Computed values

| compound | case | functional | remark | solution energy (taking up bixbyite Sm2O3 and giving off monoclinic ZrO2) [eV per Sm] | magnitude of the change on doping in the vacuum-level step [eV] |
|---|---|---|---|---|---|
| free-standing ZrO<sub>2</sub> slab (parent phase: tetragonal P42/nmc, orientation: (101), cation layers: 6) | indexed using lattice parameters 3.6, 3.6 and 5.2 Å, nothing adsorbed, 2 Sm-for-Zr substitution(s) with 1 O vacancy per 45 Å² cell, dopants at the film center | LDA on r2SCAN+rVV10 geometries | not checked against measurements; the doped film is only metastable | -0.261 | 0.06 |